Calculated properties

Zn at the Σ11 (113) symmetric tilt boundary about [1-10] in fcc Rh, segregant areal density 1.19 nm^-2 by r2SCAN (remark: this method missed its lab check) -> energy change on moving the solute from its most stable bulk Rh site to the most stable segregation site (negative if bound) -0.13 eV